First-principles data

Hf₂N₂S(011̄1) on top of SiO₂(001) [I4̄2d] was studied in r2SCAN+rVV10 with HSE06 band edges, where its valence offset (film less substrate) equals 3.57 eV and its conduction offset (film less substrate) equals -2.51 eV.
a HfSeS/ZrSSe van der Waals heterostructure was studied in r2SCAN+rVV10 with HSE06 band edges, where its electron barrier from the lower sheet into the upper equals 0.216 eV.
BaSrTi₂O₆(100) [perovskite (110)] on top of InGaSb₂(100) [zincblende (110)] was studied in r2SCAN+rVV10 with HSE06 band edges, where its valence offset (film less substrate) equals -3.27 eV and its conduction offset (film less substrate) equals -0.08 eV.
a-CaO on a GaN substrate was studied in r2SCAN with hybrid band edges (remark: a learned potential made the glass), where its hole barrier equals 0.582 eV. Measurements on the interface of GaN with CaO find a valence band offset of 1 eV (GaN's edge is the higher, film, XPS).